Calculated properties

Q: What does r2SCAN+D3(BJ)-ATM give for Cs3TlCl4 (I4/mmm)?
A: The hole conductivity effective mass (directional harmonic mean) is 0.889 m0 and the highest Gamma-point phonon wavenumber of the calculated cell is 131.0 cm^-1.

Q: What does DFT-HSE06 give for WCo2 intermetallic (Cmcm) (remark: without LO-TO splitting)?
A: The top zone-centre optical mode is 283 cm^-1.